Calculated properties

According to PBEsol+DMFT, a Cu substitutional on Fe (site 2 of 2) in MnFe4Ni15 (P4/mmm, tetragonal) (25% Cu substitution) has a largest lasting moment of a d shell in the paramagnet of 3.493 μB and a largest instantaneous moment of a d shell of 3.660 μB.

At the r2SCAN+SOC level, a neutral missing Nb atom in Hf3NbCN2 (Imm2, orthorhombic) (35-atom supercell, elemental reference states) (remark: doubtful: it includes the strain energy of another functional's geometry) shows a formation energy of 3.5 eV.